## Al8Au3Ti [C222, No. 21]
EAM (force field) results
remark: without LO-TO splitting
highest zone-center phonon frequency: 270 cm⁻¹